First-principles data

1. clean (110) surface of molybdenum, surface Mo atom (bonded to 10 Mo, and to Hf of the adsorbate; level with the adsorbate-free surface's top heavy atom) beside the adsorbed product of the step HfCl4 → HfCl3* + Cl*, coverage 0.89 per nm²: r2SCAN ΔSCF on r2SCAN+rVV10 geometries (remark: its lab check passed, but had no case like this; the product may have lower forms) Fermi-referenced Mo 3d5/2 XPS binding energy calibrated to a single measured peak 227.49 eV, Mo 3d5/2 CLS relative to the substrate component -0.40 eV, initial-state contribution to the Mo 3d5/2 core-level shift relative to the substrate peak -0.40 eV, final-state term of ΔE_B(Mo 3d5/2) relative to the substrate peak 0.00 eV